Calculated properties

Within r2SCAN, Y2ZnAl3 (Fmmm) is found to have an average volume per atom of 20.8 Å³ per atom.

AlGaCu₂SeS₃ (P1) was studied in r2SCAN, where its average volume per atom equals 19.2 Å³ per atom.

In3AsSe2 (I4/mmm) was studied in r2SCAN+rVV10, where its average volume per atom equals 23.8 Å³ per atom.

Within r2SCAN+rVV10, RbH₃P₂O₆ (P-1) is found to have an average volume per atom of 12.8 Å³ per atom.

AlSc₃B₄ (P-6m2) was studied in r2SCAN, where its average volume per atom equals 12.7 Å³ per atom.

Be₂Pt₃Na (P4/mmm) was studied in r2SCAN, where its average volume per atom equals 13.4 Å³ per atom.

ordered Ba₀.₅Ca₀.₅Cl₂ (I4₁/a) was studied in r2SCAN+rVV10, where its average volume per atom equals 29.0 Å³ per atom.

Be2SeS (P-4m2) was studied in HSE06, where its average volume per atom equals 15.6 Å³ per atom.

Within PBEsol, Co₂NbB (P2₁/c) is found to have an average volume per atom of 10.5 Å³ per atom.

TiSb₁₂O₂₀ (I23) was studied in r2SCAN, where its average volume per atom equals 15.1 Å³ per atom.

Within r2SCAN, VCoP (Pnma) is found to have an average volume per atom of 11.4 Å³ per atom.

Within r2SCAN, CuZr₂As (P2₁/m) is found to have an average volume per atom of 18.0 Å³ per atom.

PtPbTe (P2₁3) was studied in r2SCAN+rVV10, where its average volume per atom equals 24.3 Å³ per atom.

Within r2SCAN, Pd3Se4 (C2/m) is found to have an average volume per atom of 19.7 Å³ per atom.

ZnPt3O6 (Cmmm) was studied in r2SCAN+U, where its average volume per atom equals 11.2 Å³ per atom.

AcSb (Fm-3m) was studied in r2SCAN+rVV10, where its average volume per atom equals 38.8 Å³ per atom.